## La2GeBr2 (space group R-3m, No. 166)
rVV10 results
bulk elastic modulus: 28 GPa

## Zr3V3Ir2 (space group Pmm2, No. 25)
PET-MAD-S 1.6 (machine-learned potential) results
bulk elastic modulus: 151 GPa

## Ta3V3In2 (space group I4mm)
MACE-MPA-0 (machine-learned potential) results
bulk elastic modulus: 153 GPa

## FrKCuAuTe2 (space group P3m1, No. 156)
PET-MAD-S 1.6 (machine-learned potential) results
bulk elastic modulus: 29 GPa

## LuSnO (space group P4/nmm, No. 129)
r²SCAN results
bulk elastic modulus: 83 GPa

## ZnIn3AsTe4 (space group P1, No. 1), P1 order with 44% unlike pairs
PET-OMat-S (machine-learned potential) results
bulk elastic modulus: 25 GPa

## La2Zn2Cu (space group C2/m, No. 12)
PET-OMat-S (machine-learned potential) results
bulk elastic modulus: 50 GPa

## Zr2CoZn (space group P4/mmm, No. 123)
PET-OMat-S (machine-learned potential) results
remark: not the ground state
bulk elastic modulus: 113 GPa

## GaAs (space group P6_3/mmc, No. 194)
MACE-MPA-0 (machine-learned potential) results
bulk elastic modulus: 71 GPa
expt.: GaAs (phase not stated): bulk modulus = 75.5 GPa (298 K, cubic, from single-crystal elastic constants)

## Al2In4SbPAs4 (space group Cm)
PBEsol results
bulk elastic modulus: 60 GPa

## Ti2Ni5 (space group R-3m, No. 166)
EAM (force field) results
bulk elastic modulus: 106 GPa

## ordered In0.6Ga0.2Al0.2Sb (space group Imm2, No. 44)
PET-MAD-S 1.6 (machine-learned potential) results
bulk elastic modulus: 45 GPa